low-density a-InGaZnO4 (ρ = 5.53 g/cm³), Ga atom (bonded to 4 O at 1.84 to 1.85 Å), non-defective cell, melt-quench realization 3
functional: HSE06 on r²SCAN geometries
remark: such values missed their lab check; a learned potential made the glass
⁷¹Ga NMR quadrupolar coupling parameter C_Q: 12.5 MHz